rutile TiO2 with 2 Sc for Ti and 1 O vacancy in 8 formula units, lowest arrangement found, (101) film clamped to the lattice of IrO2, space group P1 by DFT-PBEsol (remark: not checked against measurements; the film keeps a shear from its dopants' order) → in-plane misfit strain from the basal lattice constant (tensile positive) -3.75 %, in-plane misfit strain from the c lattice constant (tensile positive) 3.66 %